First-principles data

According to DFT-LDA, ZnCdMg6Se8 in Cmmm (-1% (100) biaxial strain) has a d_max from Zn to its first coordination shell of 2.661 Å and a relative change in the (100) interplanar spacing of 0.662 %.
According to PBE+D3(BJ), ZnCdP2S6 in C2 (-2% (001) biaxial strain) has a d_max from Zn to its first coordination shell of 2.534 Å and a relative change in the (001) interplanar spacing of 0.745 %.
According to DFT (PBEsol), CdZnW2O8 in P2 (at 5 GPa) has a d_max from Zn to its first coordination shell of 2.225 Å and a (V − V_0)/V_0 of -3.232 %.
According to DFT (PBE), Zn3O2S in Imm2 (at a pressure of 3 GPa) has a d_max from Zn to its first coordination shell of 2.022 Å and a (V − V_0)/V_0 of -2.693 %.
According to DFT (PBE), Zn2Mg2TeSe3 in Fmm2 (+1.5% (001) biaxial strain) has a d_max from Zn to its first coordination shell of 2.668 Å and a relative change in the (001) interplanar spacing of -1.835 %.
According to DFT (PBEsol), CdZnSnO4 in Imma (-4.5% uniaxial strain along [100]) has a d_max from Zn to its first coordination shell of 2.049 Å and a mean ε_trans of 1.341 %.
According to DFT-LDA, Zn3S2Se in Cc (-1.6% [100] uniaxial strain) has a d_max from Zn to its first coordination shell of 2.395 Å and a mean ε_trans of 0.497 %.
According to DFT (PBE), ZnSiO3 (zinc metasilicate) in C2/m (-2.4% (010) biaxial strain) has a d_max from Zn to its first coordination shell of 1.979 Å and a relative change in the (010) interplanar spacing of 1.416 %.
At the DFT (PBE) level, Ba2ZnS3 in Pnma (-0.5% biaxial strain in the (001) plane) shows a d_max from Zn to its first coordination shell of 2.475 Å and a relative change in the (001) interplanar spacing of 0.380 %.
According to r2SCAN meta-GGA, ZnMgS2 in Cm (+2.4% (001) biaxial strain) has a d_max from Zn to its first coordination shell of 2.384 Å and a relative change in the (001) interplanar spacing of -1.861 %.
According to DFT (PBE), ZnNi2PdSb4 in P2/m (+1.5% (100) biaxial strain) has a d_max from Zn to its first coordination shell of 2.905 Å and a relative change in the (100) interplanar spacing of -1.163 %.
At the DFT (PBEsol) level, ZnCdMg4O6 in P2/m (at a pressure of 16 GPa) shows a d_max from Zn to its first coordination shell of 2.164 Å and a (V − V_0)/V_0 of -8.037 %.
According to DFT (PBEsol), Zn2CdO3 in Imm2 has a d_max from Zn to its first coordination shell of 1.984 Å.
According to r2SCAN meta-GGA, Zn3Cd4MgO8 in Pm (+1.2% [001] uniaxial strain) has a d_max from Zn to its first coordination shell of 2.003 Å and a mean ε_trans of -0.478 %.
According to DFT (PBEsol), Zn3Mg2O5 in Imm2 (+1.2% (010) biaxial strain) has a d_max from Zn to its first coordination shell of 1.992 Å and a relative change in the (010) interplanar spacing of -1.067 %.
At the DFT (PBEsol) level, Ni5AuZn6 in Pmmm (+1% uniaxial strain along [100]) shows a d_max from Zn to its first coordination shell of 2.866 Å and a mean ε_trans of -0.384 %.
According to r2SCAN meta-GGA, H2ZnSO5 in P-1 (-3.6% biaxial strain in the (100) plane) has a d_max from Zn to its first coordination shell of 2.205 Å and a relative change in the (100) interplanar spacing of 3.230 %.
According to DFT (PBEsol), ZnHg3MgTe5 in Imm2 (+0.75% (100) biaxial strain) has a d_max from Zn to its first coordination shell of 2.680 Å and a relative change in the (100) interplanar spacing of -0.660 %.
According to DFT (PBEsol), ZnPtZr4 in C2/m (-1% (001) biaxial strain) has a d_max from Zn to its first coordination shell of 2.879 Å and a relative change in the (001) interplanar spacing of 0.945 %.
According to DFT (PBE), Zn3MgO4 in Amm2 has a d_max from Zn to its first coordination shell of 2.049 Å.
At the DFT (PBEsol) level, ZnCd2Te3 in Cmc21 (+1% (010) biaxial strain) shows a d_max from Zn to its first coordination shell of 2.674 Å and a relative change in the (010) interplanar spacing of -0.934 %.
At the DFT (PBE) level, Zn2Mg2S2SeTe in P1 (-2% (001) biaxial strain) shows a d_max from Zn to its first coordination shell of 2.622 Å and a relative change in the (001) interplanar spacing of 1.984 %.
At the DFT (PBE) level, ZnMgO2 in Pmn21 (+1.5% [001] uniaxial strain) shows a d_max from Zn to its first coordination shell of 2.024 Å and a mean ε_trans of -0.446 %.
At the DFT (PBEsol) level, Zn4HgS3Se2 in Cm (-2% (0001) biaxial strain) shows a d_max from Zn to its first coordination shell of 2.434 Å and a relative change in the (0001) interplanar spacing of 1.385 %.
At the DFT (PBE) level, Zn3CdO4 in Amm2 (+0.5% (001) biaxial strain) shows a d_max from Zn to its first coordination shell of 2.064 Å and a relative change in the (001) interplanar spacing of -0.768 %.
According to DFT (PBEsol), ZnMg5O6 in Cmmm (-1% (001) biaxial strain) has a d_max from Zn to its first coordination shell of 2.126 Å and a relative change in the (001) interplanar spacing of 0.726 %.
At the r2SCAN meta-GGA level, Zn2CdMgTe4 in Cm (-0.75% (001) biaxial strain) shows a d_max from Zn to its first coordination shell of 2.666 Å and a relative change in the (001) interplanar spacing of 0.774 %.
According to DFT (PBE), Zn4Cd4STe7 in Cm (-2% (100) biaxial strain) has a d_max from Zn to its first coordination shell of 2.724 Å and a relative change in the (100) interplanar spacing of 2.075 %.
According to DFT (PBEsol), gamma-Zn3P2O8 in P21/c (+2% [010] uniaxial strain) has a d_max from Zn to its first coordination shell of 2.273 Å and a mean ε_trans of -0.673 %.
At the DFT (PBEsol) level, zincospiroffite (Zn2Te3O8) (+1% (001) biaxial strain) shows a d_max from Zn to its first coordination shell of 2.183 Å and a relative change in the (001) interplanar spacing of -0.702 %.
At the DFT (PBE) level, Zn3CdSe4 in Pmm2 shows a d_max from Zn to its first coordination shell of 2.506 Å.
At the r2SCAN meta-GGA level, ZnCd5S5Se in P2 (+1.5% [001] uniaxial strain) shows a d_max from Zn to its first coordination shell of 2.361 Å and a mean ε_trans of -0.586 %.